Simulation summary

Formula, Case, Functional, Remark, Shortest bond length Cu-Cu [Å], Longest bond length Cu-Cu [Å], Bond length Cu-C (to the adsorbate) [Å]
bare Cu(111), "surface Cu atom (bonded to 9 Cu, and to C of the adsorbate; 0.2 Å above the adsorbate-free surface's top heavy atom; one of 2 alike) beside intact adsorbed tricarbonyl(1,3-cyclohexadiene)ruthenium, coverage 1.14 per nm²", r²SCAN+rVV10, "partly dissociated, with a bond stretched by over 18%; at best metastable, as a reacted form is lower", 2.48, 2.62, 2.12